{"formula": "baddeleyite-type HfO2", "case": "neutral O vacancy defect (3-fold site), 24-atom cell, Hf-rich growth conditions", "xc": "PET-MAD-S 1.6 (machine-learned potential)", "ΔE_f [eV]": 1.75}
{"formula": "ScBi2FeO6", "sg": "#146", "case": "neutral Fe-on-Bi antisite defect (site 1 of 2), 30-atom supercell, referenced to the pure elements", "xc": "PBE", "ΔE_f [eV]": 1.43}
{"formula": "ordered GaAs0.6Sb0.4", "sg": "#8", "case": "neutral Sb-on-As antisite defect (site 1 of 3), 30-atom supercell, referenced to the pure elements", "xc": "PET-OMat-S (machine-learned potential)", "ΔE_f [eV]": 0.41}
{"formula": "TaWSi4", "sg": "#12", "case": "neutral Si vacancy defect (next to 5 Si, 2 Ta and 3 W), 36-atom supercell, referenced to the pure elements", "xc": "PET-OMAD-S (machine-learned potential)", "ΔE_f [eV]": 2.55}
{"formula": "Ni6In2BiSb", "sg": "#3", "case": "neutral In vacancy defect (site 1 of 2), 30-atom supercell, referenced to the pure elements", "xc": "PBEsol", "ΔE_f [eV]": 2.76}
{"formula": "ordered NbAs0.375P0.625", "sg": "#8", "case": "neutral P-on-Nb antisite defect (site 7 of 8), 32-atom supercell, referenced to the pure elements", "xc": "PBE", "remark": "doubtful: it includes the strain energy of another functional's geometry", "ΔE_f [eV]": 4.20}
{"formula": "MgGeTi2O6", "sg": "R3", "case": "neutral Ge vacancy, 40-atom cell, from the pure elements", "xc": "PBEsol", "ΔE_f [eV]": -0.53}
{"formula": "MoAl5", "sg": "P6322", "case": "neutral Al vacancy (site 3 of 3), 36-atom cell, Al-rich", "xc": "PBE", "ΔE_f [eV]": 2.00}
{"formula": "ordered Ge0.875Si0.125", "sg": "#31", "case": "neutral Si-on-Ge antisite defect (site 5 of 7), 32-atom cell, Ge-rich growth conditions", "xc": "SevenNet-0 (machine-learned potential)", "ΔE_f [eV]": -0.02}
{"formula": "ordered WSe0.5Te1.5", "sg": "#156", "case": "neutral W vacancy defect (next to 3 Se and 3 Te), 24-atom supercell, referenced to the pure elements", "xc": "LAK", "remark": "doubtful: it includes the strain energy of another functional's geometry", "ΔE_f [eV]": 2.92}
{"formula": "ordered Ge2.5Si0.5C", "sg": "#156", "case": "neutral Ge vacancy defect (next to 3 Ge and 1 Si), 32-atom supercell, referenced to the pure elements", "xc": "MACE-MPA-0 (machine-learned potential)", "ΔE_f [eV]": -0.03}
{"formula": "ordered Sn0.375Si0.625", "sg": "#38", "case": "neutral Si vacancy defect (site 1 of 4), 32-atom cell, Si-rich growth conditions", "xc": "MACE-MPA-0 (machine-learned potential)", "ΔE_f [eV]": 1.19}
{"formula": "CaZrCo4Si4", "sg": "C2/m", "case": "neutral Si-on-Co antisite (site 1 of 2), 30-atom cell, from the pure elements", "xc": "PBE", "remark": "doubtful: it includes the strain energy of another functional's geometry", "ΔE_f [eV]": 1.34}
{"formula": "ordered BaZr0.5Ti0.5O3", "sg": "#99", "case": "neutral Ti vacancy defect, 40-atom supercell, referenced to the pure elements", "xc": "MACE-MPA-0 (machine-learned potential)", "ΔE_f [eV]": 14.39}
{"formula": "GaAl3As3Bi", "sg": "#160", "case": "neutral Ga vacancy defect, 32-atom supercell, referenced to the pure elements", "xc": "optB88-vdW", "remark": "doubtful: it includes the strain energy of another functional's geometry", "ΔE_f [eV]": 2.34}
{"formula": "TaWN2", "sg": "#25", "case": "neutral W vacancy defect, 32-atom supercell, referenced to the pure elements", "xc": "vdW-DF", "remark": "doubtful: it includes the strain energy of another functional's geometry", "ΔE_f [eV]": -2.84}